Calculated properties

Within r2SCAN+rVV10, the band of the N-C stretch of CH3 bonded to N (mixed with the N-C stretch of CH2 bonded to C and N; skeletal bend at Hf bonded to five N; the higher in wavenumber of 2 such; one mode per cell) at the reacting site after the step N-H* + Hf(NEtMe)4 → N-Hf(NEtMe)3* + HNEtMe on α-cristobalite SiO2(101) with 4.9 NH2 per nm² (1.6 nm² cell) (remark: not checked against measurements; one of several forms of this termination; the product may have lower forms) is found to have an IR intensity per cell from the dynamic dipole normal to the surface of 5.8 km/mol.
The band of the Si-H stretch of SiH bonded to three Si (2 modes per cell) at the reacting site after the step Cl* + H* → HCl(g) (at two bonded surface atoms (Ge-Cl and Ge-H)) on H-terminated Si(110) (apart from the reaction site) (1.3 nm² cell) was studied in GGA-PBEsol (remark: not checked against measurements; the product may have lower forms; rough, from few k-points), where its IR intensity per cell summed over both in-plane directions equals 150 km/mol.